r2SCAN+rVV10 predicts that HfCl4 adsorbed on a full inhibitor layer of thiophene (bound by thiophene → C4H3S* + ½ H2; 4.7 per nm²) on pristine Cu(111) (A = 1.48 nm² per cell) (remark: not checked against measurements) has an E_ads of the molecule (negative = bound) of -0.55 eV.
r2SCAN+rVV10 predicts that tetrakis(dimethylamido)hafnium adsorbed on a full inhibitor layer of (dimethylamino)dimethyl(octyl)silane (bound by SiMe2(nOct)(NMe2) → SiC11H26N* + CH3*; 1.3 per nm²) on pristine W(110) (A = 1.48 nm² per cell) has a minimum molecule–inhibitor H–H distance of 2.05 Å, a height of the precursor Hf atom above the topmost heavy atom of the undisturbed layer of 0.7 Å and a q_Bader of the adsorbed molecule of 0.01 e.
transition-state theory on r2SCAN+rVV10 gives the reaction [C2H5S]* + Ru(EtCp)2 → EtCp* + [C2H5S]Ru(EtCp) (Ru(EtCp)2 = bis(ethylcyclopentadienyl)ruthenium) at a full inhibitor layer of diethyl sulfide (bound by Et2S → C2H5S* + C2H5*; 2.2 per nm²) on clean TiN(100) (1.78 nm² surface unit cell, gas-phase pressure of 10 Pa) (remark: not checked against measurements; the separated products may be too high; with estimated vibrations) a k_B T² d ln k_des/dT for the gaseous product at 250 °C of 1.88 eV, a log10 of the product desorption prefactor in s⁻¹ (250 °C) of 17.4 and a log10 k_des (k_des in s⁻¹) for the gaseous product at 250 °C of -0.8.
optB88-vdW//r2SCAN+rVV10 gives the reaction RuO4 → RuO3* + O* at a full inhibitor layer of octylphosphonic acid (bound by OctPO3H2 → PC8H18O3* + ½ H2; 5.7 per nm²), less one molecule per cell, on bare Ru(0001) (1.57 nm² cell) (remark: not checked against measurements; other bonds change too; the reference layer relaxed to a lower form) a reaction energy before product desorption, relative to the separated reactants of -2.58 eV.
ωB97M-V//r2SCAN+rVV10 predicts that the reaction [C4H9S]* + Y(MeCp)3 → MeCp* + [C4H9S]Y(MeCp)2 (Y(MeCp)3 = tris(methylcyclopentadienyl)yttrium) at a full inhibitor layer of butanethiol (bound by BuSH + OH* → C4H9S* + H2O; 3.3 per nm²), less one molecule per cell, on amorphous HfO2 with 6.7 OH per nm² (1.19 nm² cell) (remark: not checked against measurements; from a constrained structure, not a true saddle; one patch of a glass that a learned potential made; the constraint may raise the top; the products lie above the transition state) has a transition-state level, with the zero of energy at the separated reactants of 0.73 eV.
transition-state theory on r2SCAN+rVV10 gives tricarbonyl(trimethylenemethane)ruthenium adsorbed on a full inhibitor layer of 3-hexyne (bound by hexyne → C6H10*; 0.6 per nm²) on amorphous RuO₂ film on Ru(0001) bearing 3.8 OH/nm² (model of the native oxide on Ru) (A = 1.57 nm² per cell) (remark: not checked against measurements; one patch of a glass that a learned potential made; with estimated vibrations) an Arrhenius E_a for molecular desorption at 250 °C of 0.90 eV, a log10 A (s⁻¹), molecular desorption, 250 °C of 17.6, a log10 of the first-order rate constant for molecular desorption in s⁻¹ at 150 °C of 6.9, a log10 of the first-order rate constant for molecular desorption in s⁻¹ at 250 °C of 8.9 and a log10 of the first-order rate constant for molecular desorption in s⁻¹ at 350 °C of 10.3.
transition-state theory on r2SCAN+rVV10 gives bis(cyclopentadienyl)cobalt adsorbed on pristine Mo(110) (A = 1.12 nm² per cell) (remark: crowded by its periodic images; the adsorbed molecule has a nearly broken bond) an Arrhenius E_a for molecular desorption at 250 °C of 4.52 eV, a log10 A (s⁻¹), molecular desorption, 250 °C of 20.2, a log10 of the first-order rate constant for molecular desorption in s⁻¹ at 150 °C of -33.7, a log10 of the first-order rate constant for molecular desorption in s⁻¹ at 250 °C of -23.4, a log10 of the first-order rate constant for molecular desorption in s⁻¹ at 350 °C of -16.4 and a log10 of the first-order rate constant for molecular desorption in s⁻¹ at 450 °C of -11.4.
transition-state theory on optB88-vdW//r2SCAN+rVV10 gives tricarbonyl(trimethylenemethane)ruthenium adsorbed on a full inhibitor layer of octylphosphonic acid (bound by OctPO3H2 + OH* → PC8H18O3* + H2O; 4.1 per nm²), less one molecule per cell, on amorphous SiO₂ with 4.1 OH per 100 Å² of surface (A = 1.45 nm² per cell) (remark: not checked against measurements; one patch of a glass that a learned potential made; the reference layer relaxed to a lower form; the slab has a lower form; with estimated vibrations) a log10 of the first-order rate constant for molecular desorption in s⁻¹ at 150 °C of 9.8, a log10 of the first-order rate constant for molecular desorption in s⁻¹ at 250 °C of 11.3 and a log10 of the first-order rate constant for molecular desorption in s⁻¹ at 350 °C of 12.3.
optB88-vdW//r2SCAN+rVV10 predicts that the reaction [C6H6N]* + MoCl5 → Cl* + [C6H6N]MoCl4 at a full inhibitor layer of aniline (bound by aniline → C6H6N* + H*; 3.6 per nm²) on clean CoSi₂(111) surface with Si-Co-Si trilayer termination (A = 1.10 nm² per cell) (remark: not checked against measurements) has a reaction energy before product desorption, relative to the separated reactants of 0.47 eV and a ΔE_r for non-interacting reactants going to non-interacting products of 0.17 eV.
r2SCAN+rVV10 predicts that the reaction O-H* + SiHCl3 → O-SiCl3* + H2 on amorphous Al₂O₃ with 7.2 OH per 100 Å² of surface (A = 1.11 nm² per cell) (remark: this method missed its lab check on barriers; a higher saddle may lie on the way; includes a surface proton's move; one patch of a glass that a learned potential made; other bonds change too; the slab has a lower form) has an E_TS − E_IS, with the adsorbed state as initial state (IS) of 0.66 eV.